Computed values

We ran r²SCAN on orthorhombic MgCu2P4 (Fddd) and found that its elastic constant C44 is 64.9 GPa, its elastic constant C55 is 31.8 GPa and its elastic constant C66 is 49.2 GPa.
We ran r²SCAN on tetragonal Sr2CuO2F2 (I4/mmm) and found that its elastic constant C11 is 199 GPa, its elastic constant C12 is 63.1 GPa, its elastic constant C13 is 50.6 GPa, its elastic constant C33 is 178 GPa, its elastic constant C44 is 17.1 GPa and its elastic constant C66 is 59.2 GPa.
We ran r2SCAN+rVV10 on rhombohedral Bi3Sb (R3m) and found that its elastic constant C11 is 84.5 GPa, its elastic constant C12 is 26.4 GPa, its elastic constant C13 is 23.8 GPa, its elastic constant C33 is 35.8 GPa, its elastic constant C44 is 18.8 GPa and its elastic constant C14 is 12.4 GPa.
We ran r²SCAN on orthorhombic Sr2IrPtGa4 (Amm2) and found that its elastic constant C44 is 20.1 GPa, its elastic constant C55 is 28.4 GPa and its elastic constant C66 is 56.7 GPa.
When orthorhombic CaLa2PdPt2Sn3 (Amm2) is calculated with r²SCAN, the elastic constant C44 is 43.6 GPa, the elastic constant C55 is 42.2 GPa and the elastic constant C66 is 54.1 GPa.
When monoclinic Pd5Pt5Zn2 (C2/m) is calculated with r²SCAN, the elastic constant C46 is 2.8 GPa.
We ran r²SCAN on triclinic BaTi6O13 (P-1) and found that its elastic constant C45 is -1.2 GPa, its elastic constant C46 is -5.2 GPa and its elastic constant C56 is 3.3 GPa.
When FeP3O11 (C2/c) is calculated with r2SCAN+U, the elastic constant C11 is 65.4 GPa, the elastic constant C12 is 14.3 GPa, the elastic constant C13 is 7.0 GPa, the elastic constant C22 is 21.3 GPa, the elastic constant C23 is -0.1 GPa and the elastic constant C33 is 45.5 GPa.
We ran r2SCAN+rVV10 on monoclinic C7H7MgNO6 (C2/c) and found that its elastic constant C46 is -0.3 GPa.
When triclinic Pr2SiO4(CN2) (P-1) is calculated with r²SCAN, the elastic constant C11 is 232 GPa, the elastic constant C12 is 74.0 GPa, the elastic constant C13 is 63.9 GPa, the elastic constant C22 is 203 GPa, the elastic constant C23 is 58.0 GPa and the elastic constant C33 is 197 GPa.
We ran r²SCAN on orthorhombic SrAu2 (Imma) and found that its elastic constant C44 is 21.8 GPa, its elastic constant C55 is 20.7 GPa and its elastic constant C66 is 20.0 GPa.
We ran r²SCAN on Fe2ZrSi (Fm-3m) and found that its elastic constant C11 is 415 GPa, its elastic constant C12 is 121 GPa and its elastic constant C44 is 114 GPa.
We ran r2SCAN+rVV10 on orthorhombic CsSmCdTe3 (Cmcm) and found that its elastic constant C44 is 7.3 GPa, its elastic constant C55 is 17.6 GPa and its elastic constant C66 is 15.0 GPa.
When trigonal V2W3Cr4 (P-3m1) is calculated with r²SCAN, the elastic constant C11 is 336 GPa, the elastic constant C12 is 103 GPa, the elastic constant C13 is 136 GPa, the elastic constant C33 is 289 GPa, the elastic constant C44 is 130 GPa and the elastic constant C14 is -28.3 GPa.
We ran r²SCAN on orthorhombic MnU2N3 (Immm) and found that its elastic constant C44 is 78.1 GPa, its elastic constant C55 is 86.4 GPa and its elastic constant C66 is 81.9 GPa.
We ran r²SCAN on cubic Ag2Pt2O7 (Fd-3m) and found that its elastic constant C11 is 286 GPa, its elastic constant C12 is 132 GPa and its elastic constant C44 is 86.6 GPa.
We ran r²SCAN on monoclinic PdAg4Au3 (C2/m) and found that its elastic constant C46 is -0.9 GPa.
When monoclinic K3HSe2O8 (C2/c) is calculated with r²SCAN, the elastic constant C11 is 47.8 GPa, the elastic constant C12 is 12.6 GPa, the elastic constant C13 is 17.2 GPa, the elastic constant C22 is 40.8 GPa, the elastic constant C23 is 21.5 GPa and the elastic constant C33 is 47.7 GPa.
We ran r²SCAN on Ag2PS3 (P212121) and found that its elastic constant C11 is 74.1 GPa, its elastic constant C12 is 28.0 GPa, its elastic constant C13 is 21.4 GPa, its elastic constant C22 is 60.9 GPa, its elastic constant C23 is 25.6 GPa and its elastic constant C33 is 41.1 GPa.
When ZrCuGaAl (Pmmm) is calculated with r²SCAN, the elastic constant C44 is 77.3 GPa, the elastic constant C55 is 88.5 GPa and the elastic constant C66 is 96.2 GPa.
When orthorhombic Sc5ZrRh6 (Cmmm) is calculated with r²SCAN, the elastic constant C11 is 218 GPa, the elastic constant C12 is 105 GPa, the elastic constant C13 is 133 GPa, the elastic constant C22 is 217 GPa, the elastic constant C23 is 134 GPa and the elastic constant C33 is 200 GPa.
We ran r2SCAN+rVV10 on Bi3Te2S2 (C2/m) and found that its elastic constant C46 is -4.7 GPa.
We ran r²SCAN on orthorhombic NdGaO3 (Pnma) and found that its elastic constant C44 is 106 GPa, its elastic constant C55 is 78.8 GPa and its elastic constant C66 is 118 GPa.
We ran r²SCAN on tetragonal Zr2ZnGa (P4/mmm) and found that its elastic constant C11 is 160 GPa, its elastic constant C12 is 72.9 GPa, its elastic constant C13 is 95.6 GPa, its elastic constant C33 is 153 GPa, its elastic constant C44 is 87.2 GPa and its elastic constant C66 is 0.8 GPa.
When CuSeO4 (C2221) is calculated with r²SCAN, the elastic constant C44 is 49.9 GPa, the elastic constant C55 is 23.4 GPa and the elastic constant C66 is 23.3 GPa.
We ran r²SCAN on monoclinic FePd8Au2 (C2/m) and found that its elastic constant C46 is -2.2 GPa.
When triclinic RbTeS3 (P-1) is calculated with r2SCAN+rVV10, the elastic constant C24 is -3.7 GPa, the elastic constant C25 is 0.2 GPa, the elastic constant C26 is 2.7 GPa, the elastic constant C34 is 5.1 GPa, the elastic constant C35 is -2.6 GPa and the elastic constant C36 is -1.3 GPa.
When trigonal Ba2Au (P-3m1) is calculated with r2SCAN+rVV10, the elastic constant C11 is 27.5 GPa, the elastic constant C12 is 9.8 GPa, the elastic constant C13 is 7.7 GPa, the elastic constant C33 is 18.9 GPa, the elastic constant C44 is 4.3 GPa and the elastic constant C14 is -2.7 GPa.
When tetragonal Ti3Si2 (P4/mbm) is calculated with r²SCAN, the elastic constant C11 is 331 GPa, the elastic constant C12 is 63.6 GPa, the elastic constant C13 is 98.9 GPa, the elastic constant C33 is 209 GPa, the elastic constant C44 is 133 GPa and the elastic constant C66 is 111 GPa.
When monoclinic Mg8CuAu2 (C2/m) is calculated with r²SCAN, the elastic constant C46 is 3.3 GPa.
When triclinic C11H11NOS2 (P-1) is calculated with r2SCAN+rVV10, the elastic constant C44 is 5.6 GPa, the elastic constant C55 is 8.2 GPa, the elastic constant C66 is 7.4 GPa, the elastic constant C14 is 2.9 GPa, the elastic constant C15 is -7.7 GPa and the elastic constant C16 is -4.5 GPa.
We ran r²SCAN on monoclinic Cu2Ge(PO4)2(OH)2·4H2O (P2_1/c) and found that its elastic constant C46 is 8.9 GPa.